DFT results

| crystal | space group | functional | E_f [eV atom⁻¹] |
|---|---|---|---|
| Sr4TeS3 | Pm-3m | PBEsol+D3(BJ) | -2.13 |
| K2HfF6 | P-62m | DFT (r2SCAN) | -3.71 |